First-principles data

Calculations on cation-codoped polar orthorhombic Hf<sub>0.5</sub>Zr<sub>0.5</sub>O<sub>2</sub> containing Y (12.5% of cation sites) and W (6.25% of cation sites) (stress-free, single Hf<sub>13</sub>Zr<sub>13</sub>Y<sub>4</sub>W<sub>2</sub>O<sub>64</sub> special quasirandom structure, collective polarization reversal through the nonpolar tetragonal intermediate) with r²SCAN+rVV10 yield a mean anion displacement relative to the cations of 0.539 Å and a path-averaged dynamical charge of the anion of -1.95 e. With r²SCAN+rVV10, we obtain for polar o-ZrO<sub>2</sub> (Pca21) with 12.5% Al on the cation sublattice in adjacent-site clusters and 3.12% compensating vacancies on the O sublattice (unclamped Zr<sub>28</sub>Al<sub>4</sub>O<sub>62</sub> supercell, homogeneous polarization inversion via centrosymmetric Pbcm, O shifting across the cation planes) a mean anion displacement relative to the cations of 0.865 Å and a path-averaged dynamical charge of the anion of -2.03 e. With r²SCAN+rVV10, we obtain for polar orthorhombic (Pca21) HfO2 with Si on 3.12% of the cation sites and Ce on 3.12% of the cation sites (stress-free, one quasi-random Hf30SiCeO64 cell, uniform polarization reversal with oxygen crossing the cation planes, through Pbcm) a mean anion displacement relative to the cations of 0.747 Å and a path-averaged dynamical charge of the anion of -2.05 e. With r²SCAN+rVV10, we obtain for polar orthorhombic ZrO<sub>2</sub> (space group 29) with cation-site Tm at 6.25% and compensating O vacancies on 1.56% of the O sublattice (stress-free, single Zr<sub>30</sub>Tm<sub>2</sub>O<sub>63</sub> special quasirandom structure, collective polarization reversal through the nonpolar tetragonal intermediate) a mean anion displacement relative to the cations of 0.533 Å and a path-averaged dynamical charge of the anion of -1.97 e. With r²SCAN+rVV10, we obtain for cation-codoped polar orthorhombic HfO<sub>2</sub> containing Al (6.25% of cation sites) and V (6.25% of cation sites) (at zero stress, one Hf<sub>28</sub>Al<sub>2</sub>V<sub>2</sub>O<sub>64</sub> SQS realization, spatially uniform switching, roles of polar and spacer layers exchanged) a mean anion displacement relative to the cations of 0.391 Å and a path-averaged dynamical charge of the anion of -1.93 e. Calculations on cation-codoped polar orthorhombic HfO<sub>2</sub> containing Sc (6.25% of cation sites) and Mo (3.12% of cation sites) (at zero stress, one Hf<sub>29</sub>Sc<sub>2</sub>MoO<sub>64</sub> SQS realization, spatially uniform switching, roles of polar and spacer layers exchanged) with r²SCAN+rVV10 yield a mean anion displacement relative to the cations of 0.568 Å and a path-averaged dynamical charge of the anion of -1.96 e. With r²SCAN+rVV10, we obtain for polar orthorhombic Hf<sub>0.5</sub>Zr<sub>0.5</sub>O<sub>2</sub> (space group 29) with cation-site Mg at 6.25% and compensating O vacancies on 3.12% of the O sublattice (ε = -2% (biaxial), (111) film, Hf<sub>15</sub>Zr<sub>15</sub>Mg<sub>2</sub>O<sub>62</sub> SQS supercell, uniform P reversal, oxygen moving across the cation planes via a Pbcm structure) a mean anion displacement relative to the cations of 0.736 Å and a path-averaged dynamical charge of the anion of -1.99 e. Calculations on polar orthorhombic Hf<sub>0.5</sub>Zr<sub>0.5</sub>O<sub>2</sub> (space group 29) with cation-site Sr at 6.25% and compensating O vacancies on 3.12% of the O sublattice (ε = -2% (biaxial), (111) film, Hf<sub>15</sub>Zr<sub>15</sub>Sr<sub>2</sub>O<sub>62</sub> SQS supercell, uniform P reversal, oxygen moving across the cation planes via a Pbcm structure) with r²SCAN+rVV10 yield a mean anion displacement relative to the cations of 0.662 Å and a path-averaged dynamical charge of the anion of -2.01 e. Calculations on polar orthorhombic Hf<sub>0.75</sub>Zr<sub>0.25</sub>O<sub>2</sub> (space group 29) with cation-site Mg at 6.25% and compensating O vacancies on 3.12% of the O sublattice (at zero stress, one Hf<sub>23</sub>Zr<sub>7</sub>Mg<sub>2</sub>O<sub>62</sub> SQS realization, spatially uniform switching, roles of polar and spacer layers exchanged) with r²SCAN+rVV10 yield a mean anion displacement relative to the cations of 0.498 Å and a path-averaged dynamical charge of the anion of -1.96 e. With r²SCAN+rVV10, we obtain for polar orthorhombic (Pca21) Hf0.5Zr0.5O2 with Sn on 6.25% of the cation sites ((111) film at +2% biaxial strain, one quasi-random Hf15Zr15Sn2O64 cell, uniform polarization reversal through the tetragonal structure) a mean anion displacement relative to the cations of 0.501 Å and a path-averaged dynamical charge of the anion of -1.93 e. Calculations on polar orthorhombic Hf<sub>0.5</sub>Zr<sub>0.5</sub>O<sub>2</sub> with Ti substituting for 12.5% of the cations (film orientation (001), biaxial strain 0%, one Hf<sub>14</sub>Zr<sub>14</sub>Ti<sub>4</sub>O<sub>64</sub> SQS, switching path: uniform, polar ↔ spacer layer swap) with r²SCAN+rVV10 yield a mean anion displacement relative to the cations of 0.548 Å and a path-averaged dynamical charge of the anion of -1.96 e. With r²SCAN+rVV10, we obtain for polar orthorhombic HfO<sub>2</sub> (space group 29) with cation-site Sr at 3.12% and compensating O vacancies on 1.56% of the O sublattice (film orientation (001), biaxial strain +2%, one Hf<sub>31</sub>SrO<sub>63</sub> SQS, switching path: uniform, polar ↔ spacer layer swap) a mean anion displacement relative to the cations of 0.493 Å and a path-averaged dynamical charge of the anion of -1.86 e. With r²SCAN+rVV10, we obtain for cation-codoped polar orthorhombic Hf<sub>0.5</sub>Zr<sub>0.5</sub>O<sub>2</sub> containing Ca (3.12% of cation sites) and W (3.12% of cation sites) (at zero stress, one Hf<sub>15</sub>Zr<sub>15</sub>CaWO<sub>64</sub> SQS realization, spatially uniform switching, roles of polar and spacer layers exchanged) a mean anion displacement relative to the cations of 0.567 Å and a path-averaged dynamical charge of the anion of -1.96 e. With r²SCAN+rVV10, we obtain for polar orthorhombic HfO<sub>2</sub> (space group 29) with cation-site Er at 6.25% and compensating O vacancies on 1.56% of the O sublattice ((001) film, +2% biaxial strain, Hf<sub>30</sub>Er<sub>2</sub>O<sub>63</sub> SQS cell, homogeneous polarization switching via the tetragonal phase) (remark: the tetragonal structure is no minimum here, so the path may pass by others) a mean anion displacement relative to the cations of 0.499 Å and a path-averaged dynamical charge of the anion of -1.86 e. With r²SCAN+rVV10, we obtain for Zn-Hf co-doped wurtzite AlN with 16.7% Zn and 16.7% Hf on the cation sites ((0001) epitaxial film, biaxial strain of -2%, alloy modelled by one Al<sub>32</sub>Zn<sub>8</sub>Hf<sub>8</sub>N<sub>48</sub> SQS, spatially uniform P reversal passing through hexagonal BN-like layers) a mean anion displacement relative to the cations of 1.247 Å and a path-averaged dynamical charge of the anion of -2.91 e. With r²SCAN+rVV10, we obtain for polar orthorhombic (Pca21) HfO2 with Y on 12.5% of the cation sites and compensating vacancies on 3.12% of the O sites ((111) film at 0% biaxial strain, one quasi-random Hf28Y4O62 cell, uniform polarization reversal with oxygen crossing the cation planes, through Pbcm) a mean anion displacement relative to the cations of 0.762 Å and a path-averaged dynamical charge of the anion of -2.02 e. Calculations on polar orthorhombic Hf<sub>0.25</sub>Zr<sub>0.75</sub>O<sub>2</sub> with Ti substituting for 6.25% of the cations (stress-free, single Zr<sub>23</sub>Hf<sub>7</sub>Ti<sub>2</sub>O<sub>64</sub> special quasirandom structure, collective polarization reversal through the nonpolar tetragonal intermediate) with r²SCAN+rVV10 yield a mean anion displacement relative to the cations of 0.564 Å and a path-averaged dynamical charge of the anion of -1.97 e. Calculations on cation-codoped polar orthorhombic HfO<sub>2</sub> containing La (6.25% of cation sites) and Nb (6.25% of cation sites) (film orientation (001), biaxial strain -2%, one Hf<sub>28</sub>La<sub>2</sub>Nb<sub>2</sub>O<sub>64</sub> SQS, switching path: uniform, polar ↔ spacer layer swap) with r²SCAN+rVV10 yield a mean anion displacement relative to the cations of 0.590 Å and a path-averaged dynamical charge of the anion of -2.03 e. Calculations on ZrO<sub>2</sub>, polar orthorhombic phase (Pca21) (film orientation (101), biaxial strain +1%, switching mode uniform, path via tetragonal) with r²SCAN+rVV10 yield a mean anion displacement relative to the cations of 0.556 Å and a path-averaged dynamical charge of the anion of -1.96 e. Calculations on Hf<sub>0.5</sub>Zr<sub>0.5</sub>O<sub>2</sub> (polar orthorhombic, Pca2_1) co-doped with Al on 3.12% and Sc on 3.12% of cation sites, with charge-compensating vacancies on 1.56% of the O sublattice (σ = 0, Hf<sub>15</sub>Zr<sub>15</sub>AlScO<sub>63</sub> SQS (one configuration), homogeneous P reversal through Pbcm, O anions traversing the metal planes) with r²SCAN+rVV10 yield a mean anion displacement relative to the cations of 0.744 Å and a path-averaged dynamical charge of the anion of -2.02 e. Calculations on cation-codoped polar orthorhombic Hf<sub>0.5</sub>Zr<sub>0.5</sub>O<sub>2</sub> containing Sc (6.25% of cation sites) and W (3.12% of cation sites) (at zero stress, one Zr<sub>15</sub>Hf<sub>14</sub>Sc<sub>2</sub>WO<sub>64</sub> SQS realization, spatially uniform switching, roles of polar and spacer layers exchanged) with r²SCAN+rVV10 yield a mean anion displacement relative to the cations of 0.568 Å and a path-averaged dynamical charge of the anion of -1.96 e. With r²SCAN+rVV10, we obtain for polar orthorhombic (Pca21) ZrO2 with Nd on 6.25% of the cation sites and compensating vacancies on 1.56% of the O sites ((111) film at +2% biaxial strain, one quasi-random Zr30Nd2O63 cell, uniform polarization reversal with oxygen crossing the cation planes, through Pbcm) a mean anion displacement relative to the cations of 0.776 Å and a path-averaged dynamical charge of the anion of -2.02 e. With r²SCAN+rVV10, we obtain for orthorhombic (oIII, Pca2_1) Hf<sub>0.5</sub>Zr<sub>0.5</sub>O<sub>2</sub> with 1.56% of its oxygen sites left vacant without charge compensation (film orientation (111), biaxial strain +2%, one Hf<sub>16</sub>Zr<sub>16</sub>O<sub>63</sub> SQS, switching path: uniform, polar ↔ spacer layer swap) a mean anion displacement relative to the cations of 0.538 Å and a path-averaged dynamical charge of the anion of -1.98 e. Calculations on cation–anion codoped Pca2₁ ZrO<sub>2</sub> (V on 3.12% of cation sites, N on 1.56% of anion sites) (σ = 0, Zr<sub>31</sub>VO<sub>63</sub>N SQS (one configuration), homogeneous P reversal through Pbcm, O anions traversing the metal planes) with r²SCAN+rVV10 yield a mean anion displacement relative to the cations of 0.720 Å and a path-averaged dynamical charge of the anion of -2.03 e. Calculations on Na-Al co-doped wurtzite ZnO with 8.33% Na and 8.33% Al on the cation sites (fully relaxed, one Zn<sub>40</sub>Na<sub>4</sub>Al<sub>4</sub>O<sub>48</sub> SQS, uniform switching through the layered hexagonal (P6_3/mmc) structure) with r²SCAN+rVV10 yield a mean anion displacement relative to the cations of 1.235 Å and a path-averaged dynamical charge of the anion of -2.01 e. Calculations on polar orthorhombic Hf<sub>0.75</sub>Zr<sub>0.25</sub>O<sub>2</sub> (space group 29) with cation-site Mg at 3.12% and compensating O vacancies on 1.56% of the O sublattice (σ = 0, Hf<sub>23</sub>Zr<sub>8</sub>MgO<sub>63</sub> SQS (one configuration), homogeneous P reversal through Pbcm, O anions traversing the metal planes) with r²SCAN+rVV10 yield a mean anion displacement relative to the cations of 0.699 Å and a path-averaged dynamical charge of the anion of -2.01 e. Calculations on Zn-Ti co-doped wurtzite GaN with 16.7% Zn and 16.7% Ti on the cation sites ((0001) epitaxial film, biaxial strain of 0%, alloy modelled by one Ga<sub>32</sub>Zn<sub>8</sub>Ti<sub>8</sub>N<sub>48</sub> SQS, spatially uniform P reversal passing through hexagonal BN-like layers) with r²SCAN+rVV10 yield a mean anion displacement relative to the cations of 1.258 Å and a path-averaged dynamical charge of the anion of -2.98 e. With r²SCAN+rVV10, we obtain for polar orthorhombic Hf<sub>0.5</sub>Zr<sub>0.5</sub>O<sub>2</sub> (space group 29) with cation-site Er at 6.25% and compensating O vacancies on 1.56% of the O sublattice ((111) film, +2% biaxial strain, Hf<sub>15</sub>Zr<sub>15</sub>Er<sub>2</sub>O<sub>63</sub> SQS cell, homogeneous polarization switching via the tetragonal phase) a mean anion displacement relative to the cations of 0.489 Å and a path-averaged dynamical charge of the anion of -1.95 e. With r²SCAN+rVV10, we obtain for Be-Sn co-doped wurtzite AlN with 12.5% Be and 12.5% Sn on the cation sites (fully relaxed, one Al<sub>36</sub>Be<sub>6</sub>Sn<sub>6</sub>N<sub>48</sub> SQS, uniform switching through the layered hexagonal (P6_3/mmc) structure) a mean anion displacement relative to the cations of 1.187 Å and a path-averaged dynamical charge of the anion of -2.97 e.